Within r²SCAN shifted to the HSE06 gap, K4P2O6·4H2O [Cc, no. 9] is found to have a refractive index n (λ → ∞) of 1.53, an electronic part of the relative permittivity (ε_el) of 2.36, a real part of the complex refractive index at 589 nm of 1.55, a zero-frequency electronic birefringence Δn(0) of 0.008, a double refraction for 589 nm light of 0.008 and an Abbe number V_d of 64.
Within r²SCAN+U+rVV10 shifted to the HSE06 gap, TlYCo2Cl8 [R-3, no. 148] is found to have a refractive index n (λ → ∞) of 1.83, an electronic part of the relative permittivity (ε_el) of 3.35, a real part of the complex refractive index at 589 nm of 1.87, a zero-frequency electronic birefringence Δn(0) of 0.015, a double refraction for 589 nm light of 0.018 and an Abbe number V_d of 32.
Na2CaNpCl8 [P2/m, no. 10] was studied in r²SCAN+rVV10 shifted to the HSE06 gap, where its refractive index n (λ → ∞) equals 1.71, its electronic part of the relative permittivity (ε_el) equals 2.93, its real part of the complex refractive index at 589 nm equals 1.74, its zero-frequency electronic birefringence Δn(0) equals 0.043, its double refraction for 589 nm light equals 0.045 and its Abbe number V_d equals 27.
Within r²SCAN shifted to the HSE06 gap, BaCuPuS3 [Cmcm, no. 63] is found to have a refractive index n (λ → ∞) of 2.59, an electronic part of the relative permittivity (ε_el) of 6.68, a real part of the complex refractive index at 589 nm of 2.49, a zero-frequency electronic birefringence Δn(0) of 0.217, a double refraction for 589 nm light of 0.676 and an absorption threshold for vertical transitions at α = 1 μm⁻¹ of 1.52 eV.
Within r²SCAN shifted to the HSE06 gap, NdHo3S6 [P21/m, no. 11] is found to have a refractive index n (λ → ∞) of 2.50, an electronic part of the relative permittivity (ε_el) of 6.24, a real part of the complex refractive index at 589 nm of 2.67, a zero-frequency electronic birefringence Δn(0) of 0.025, a double refraction for 589 nm light of 0.037 and an absorption threshold for vertical transitions at α = 1 μm⁻¹ of 2.47 eV.
CaY2F8 [Fmm2, no. 42] was studied in r²SCAN shifted to the HSE06 gap, where its refractive index n (λ → ∞) equals 1.47, its electronic part of the relative permittivity (ε_el) equals 2.17, its real part of the complex refractive index at 589 nm equals 1.48, its zero-frequency electronic birefringence Δn(0) equals 0.015, its double refraction for 589 nm light equals 0.016 and its Abbe number V_d equals 97.
Within r²SCAN+rVV10 shifted to the HSE06 gap, LiCa2AcSe4 [P2/m, no. 10] is found to have a refractive index n (λ → ∞) of 2.31, an electronic part of the relative permittivity (ε_el) of 5.32, a real part of the complex refractive index at 589 nm of 2.44, a zero-frequency electronic birefringence Δn(0) of 0.041, a double refraction for 589 nm light of 0.043 and an absorption threshold for vertical transitions at α = 1 μm⁻¹ of 3.25 eV.
Within r²SCAN+U shifted to the HSE06 gap, RbCrMo2O8 [P-3m1, no. 164] is found to have a refractive index n (λ → ∞) of 1.90, an electronic part of the relative permittivity (ε_el) of 3.59, a real part of the complex refractive index at 589 nm of 1.94, a zero-frequency electronic birefringence Δn(0) of 0.001, a double refraction for 589 nm light of 0.009 and an Abbe number V_d of 25.
Within r²SCAN shifted to the HSE06 gap, Pt3TeO8 [P63mc, no. 186] is found to have a refractive index n (λ → ∞) of 2.71, an electronic part of the relative permittivity (ε_el) of 7.32, a real part of the complex refractive index at 589 nm of 3.00, a zero-frequency electronic birefringence Δn(0) of 0.277, a double refraction for 589 nm light of 0.429 and an absorption threshold for vertical transitions at α = 1 μm⁻¹ of 1.59 eV.
Within r²SCAN shifted to the HSE06 gap, K2SrV4O12 [P4/nbm, no. 125] is found to have a refractive index n (λ → ∞) of 1.86, an electronic part of the relative permittivity (ε_el) of 3.44, a real part of the complex refractive index at 589 nm of 1.91, a zero-frequency electronic birefringence Δn(0) of 0.073, a double refraction for 589 nm light of 0.072 and an Abbe number V_d of 24.
NbIBrCl2 [Immm] was studied in r²SCAN+rVV10 shifted to the HSE06 gap, where its refractive index n (λ → ∞) equals 2.41, its electronic part of the relative permittivity (ε_el) equals 5.82, its real part of the complex refractive index at 589 nm equals 2.70, its zero-frequency electronic birefringence Δn(0) equals 0.280, its double refraction for 589 nm light equals 0.414 and its absorption threshold for vertical transitions at α = 1 μm⁻¹ equals 2.00 eV.
Within r²SCAN+rVV10 shifted to the HSE06 gap, LiSbBr6 [C2/m, no. 12] is found to have a refractive index n (λ → ∞) of 1.99, an electronic part of the relative permittivity (ε_el) of 3.95, a real part of the complex refractive index at 589 nm of 2.28, a zero-frequency electronic birefringence Δn(0) of 0.112, a double refraction for 589 nm light of 0.328 and an absorption threshold for vertical transitions at α = 1 μm⁻¹ of 1.96 eV.
Within r²SCAN+rVV10 shifted to the HSE06 gap, ordered Mg0.5Zn0.5Te [Pmc21, no. 26] is found to have a refractive index n (λ → ∞) of 2.48, an electronic part of the relative permittivity (ε_el) of 6.13, a real part of the complex refractive index at 589 nm of 2.67, a zero-frequency electronic birefringence Δn(0) of 0.020, a double refraction for 589 nm light of 0.024 and an absorption threshold for vertical transitions at α = 1 μm⁻¹ of 2.67 eV.
Within r²SCAN shifted to the HSE06 gap + SOC, Cs2BiInBr6 [P21/c, no. 14] is found to have a refractive index n (λ → ∞) of 2.65, an electronic part of the relative permittivity (ε_el) of 7.04, a real part of the complex refractive index at 589 nm of 2.21, a zero-frequency electronic birefringence Δn(0) of 0.234, a double refraction for 589 nm light of 0.432 and an absorption threshold for vertical transitions at α = 1 μm⁻¹ of 0.54 eV.
KHICl [Pm, no. 6] was studied in r²SCAN+rVV10 shifted to the HSE06 gap, where its refractive index n (λ → ∞) equals 1.63, its electronic part of the relative permittivity (ε_el) equals 2.67, its real part of the complex refractive index at 589 nm equals 1.67, its zero-frequency electronic birefringence Δn(0) equals 0.193, its double refraction for 589 nm light equals 0.215 and its Abbe number V_d equals 28.
BaSnVF6 [P1, no. 1] was studied in r²SCAN+U shifted to the HSE06 gap, where its refractive index n (λ → ∞) equals 1.70, its electronic part of the relative permittivity (ε_el) equals 2.88, its real part of the complex refractive index at 589 nm equals 1.73, its zero-frequency electronic birefringence Δn(0) equals 0.046, its double refraction for 589 nm light equals 0.050 and its Abbe number V_d equals 29.
Within r²SCAN+rVV10 shifted to the HSE06 gap, CsAu3Se2 [P-3m1] is found to have a refractive index n (λ → ∞) of 2.55, an electronic part of the relative permittivity (ε_el) of 6.48, a real part of the complex refractive index at 589 nm of 2.79, a zero-frequency electronic birefringence Δn(0) of 0.121, a double refraction for 589 nm light of 0.203 and an absorption threshold for vertical transitions at α = 1 μm⁻¹ of 2.66 eV.
MgNiSi2O6 [C2/c, no. 15] was studied in r²SCAN+U shifted to the HSE06 gap, where its refractive index n (λ → ∞) equals 1.70, its electronic part of the relative permittivity (ε_el) equals 2.91, its real part of the complex refractive index at 589 nm equals 1.72, its zero-frequency electronic birefringence Δn(0) equals 0.018, its double refraction for 589 nm light equals 0.020 and its Abbe number V_d equals 68.
Within r²SCAN+rVV10 shifted to the HSE06 gap, RbCuPuCl5 [C2/c, no. 15] is found to have a refractive index n (λ → ∞) of 1.77, an electronic part of the relative permittivity (ε_el) of 3.14, a real part of the complex refractive index at 589 nm of 1.84, a zero-frequency electronic birefringence Δn(0) of 0.060, a double refraction for 589 nm light of 0.085 and an Abbe number V_d of 10.
Within r²SCAN shifted to the HSE06 gap, Pb2HfO6 [P42/mnm, no. 136] is found to have a refractive index n (λ → ∞) of 2.23, an electronic part of the relative permittivity (ε_el) of 4.99, a real part of the complex refractive index at 589 nm of 2.36, a zero-frequency electronic birefringence Δn(0) of 0.100, a double refraction for 589 nm light of 0.078 and an absorption threshold for vertical transitions at α = 1 μm⁻¹ of 2.73 eV.
Within r²SCAN+U shifted to the HSE06 gap, MnCmO3 [Pnma, no. 62] is found to have a refractive index n (λ → ∞) of 2.36, an electronic part of the relative permittivity (ε_el) of 5.59, a real part of the complex refractive index at 589 nm of 2.54, a zero-frequency electronic birefringence Δn(0) of 0.112, a double refraction for 589 nm light of 0.199 and an absorption threshold for vertical transitions at α = 1 μm⁻¹ of 2.57 eV.
MnInAlTe4 [I-4, no. 82] was studied in r²SCAN+rVV10 shifted to the HSE06 gap, where its refractive index n (λ → ∞) equals 2.72, its electronic part of the relative permittivity (ε_el) equals 7.38, its real part of the complex refractive index at 589 nm equals 3.10, its zero-frequency electronic birefringence Δn(0) equals 0.003, its double refraction for 589 nm light equals 0.045 and its absorption threshold for vertical transitions at α = 1 μm⁻¹ equals 2.23 eV.
BaEuH2Br2 [P4mm, no. 99] was studied in r²SCAN shifted to the HSE06 gap, where its refractive index n (λ → ∞) equals 1.90, its electronic part of the relative permittivity (ε_el) equals 3.60, its real part of the complex refractive index at 589 nm equals 1.95, its zero-frequency electronic birefringence Δn(0) equals 0.004, its double refraction for 589 nm light equals 0.002 and its Abbe number V_d equals 23.
Within r²SCAN shifted to the HSE06 gap, BaCaHfSnO6 [F-43m, no. 216] is found to have a refractive index n (λ → ∞) of 1.96, an electronic part of the relative permittivity (ε_el) of 3.83, a real part of the complex refractive index at 589 nm of 1.99, an Abbe number V_d of 42, an absorption threshold for vertical transitions at α = 1 μm⁻¹ of 6.08 eV and a calculated absorption edge offset above E_g of 0.53 eV.